Simulation summary

Calculations on Ge on Cd's site in zinc-blende CdTe (F-43m) (net spin 0 μB at charge +2 and 1 μB at charge +1) with HSE (remark: such barriers missed their lab check, and real ones can be far lower) yield a Marcus-theory energy barrier to electron capture, initial charge +2 of 0.24 eV, a classical barrier for hole capture at charge state +1 (configuration-coordinate diagram) of 0.02 eV and a Marcus hole-capture barrier, q = +1 of 0.01 eV.

With DD-r²SCAN, we obtain for $\mathrm{N_{O}}$ in rutile SnO$_{2}$ (#136) (net spin 1 μB at charge +4 and 2 μB at charge +3, in a metastable form at charge +4) (remark: it has rearranged away from the named sites; the same atoms are lower as another defect; one charge is never the lowest (negative U); an unsure charge correction; one vibration describes it poorly; from an extrapolated curve; such barriers missed their lab check, and real ones can be far lower) a Marcus-theory energy barrier to electron capture, initial charge +4 of 0.04 eV and a Marcus hole-capture barrier, q = +3 of 0.38 eV.